interstitial O in amorphous In-Zn oxide (In:Zn = 1:3), at a site where it rests at charge 0 as a peroxide ion, with O bonded to Zn at 2.12 Å, In at 2.16 Å, and O bonded to Zn at 1.99 Å, Zn at 2.04 Å, Zn at 2.13 Å / DFT-HSE06 (remark: a learned potential made the glass; not checked against measurements, and a related check on crystals missed; one site in one model) / transition level above valence band (0/-2) 1.43 eV
interstitial sulfur within the layer of free-standing single-layer 2H-WS₂ / DFT-HSE06 (remark: the same atoms are lower as another defect; such values missed their lab check) / transition level above valence band (+2/+1) -0.27 eV / transition level below conduction band (+2/+1) 2.63 eV / transition level relative to the vacuum level (+2/+1) -6.38 eV / transition level above valence band (+1/0) 0.49 eV / transition level below conduction band (+1/0) 1.87 eV / transition level relative to the vacuum level (+1/0) -5.62 eV
polar orthorhombic (Pca21) ZrO2 with Sr on 3.12% of the cation sites and compensating vacancies on 1.56% of the O sites, clamped to the polar phase's (001) plane at -1% biaxial strain, in its own lowest orientation, one quasi-random Zr31SrO63 cell / r2SCAN+rVV10 (remark: not checked against measurements) / shortest edge of the pseudocubic cell 5.015 Å / middle edge of the pseudocubic cell 5.140 Å / longest edge of the pseudocubic cell 5.229 Å
trigonal BaGa₂H₂ [#164], r2SCAN-optimized geometry / DFT-PBEsol / ballistic conductance per area (across the (0001) plane) 0.0568 ×10¹⁵ S/m² / ballistic conductance per area (across the (10-10) plane) 0.0682 ×10¹⁵ S/m² / ballistic conductance per area (across the (11-20) plane) 0.0673 ×10¹⁵ S/m² / ballistic conductance per area (across the (10-11) plane) 0.0629 ×10¹⁵ S/m²
oxygen vacancy (V_O) close to the interface between amorphous HfO₂ and amorphous Al₂O₃, 0.9 Å into the amorphous HfO2 from interface 1, total charge +1, reaction: H in the O vacancy → the vacancy + H on a nearby anion / DFT-HSE06 (remark: one path at one site in one model; an end point may not be fully relaxed; not checked against measurements) / forward barrier 2.53 eV / reverse barrier 0.50 eV / reaction energy (final less initial state) 2.03 eV
Ni/Si-terminated NiSi(111) with P in a subsurface interstitial position, axes b < a < c, 1.3 P atoms/nm², most stable site 2.15 to 4.3 Å deep / rev-vdW-DF2 (remark: metastable, as a structure with a displaced host atom lies over 1 eV lower) / height of P above the clean surface's top atoms -3.86 Å / distance from P to the nearest Ni 2.23 Å / distance from P to the nearest Si 2.24 Å / Bader charge of P -1.03 e
rutile tin dioxide, tin-site hafnium (Hf(Sn)), charge-neutral / DFT-PBEsol / on-site force constant of Hf (softest direction) 16.0 eV/Å² / on-site force constant of Hf (intermediate direction) 21.0 eV/Å² / on-site force constant of Hf (stiffest direction) 27.5 eV/Å²
the reaction HCOOH* → HCOO* + H* on Mo(110) precovered with 6.2 O per nm², 1.12 nm² cell / harmonic transition-state theory on r2SCAN+rVV10//rev-vdW-DF2 (remark: the same calculation in rev-vdW-DF2 missed its lab check on clean surfaces' barriers; the layer rearranges into a higher form than its reference, and a lower one may exist; the barrier may be too high, as the path starts above the reactants' lowest state) / log10 of the forward rate constant in s⁻¹ (200 °C) 9.5 / log10 of the forward rate constant in s⁻¹ (300 °C) 10.4 / log10 of the forward rate constant in s⁻¹ (400 °C) 11.0